Simulation summary

| Compound | Symmetry | Case | Functional | Remark | E$_f$ [eV] |
|---|---|---|---|---|---|
| NaFrH$_2$ | P4/nmm | neutral vacancy on the sodium sublattice (V$_{Na}$), relative to the pure elements, supercell of 32 atoms | GGA-PBEsol | doubtful: the cell's symmetry or starting geometry may have kept it from a lower structure | 2.62 |
| Fe3Co4Pt2Ni | P4mm | neutral Co vacancy (site 4 of 4), 40-atom cell, from the pure elements | r²SCAN | - | 1.18 |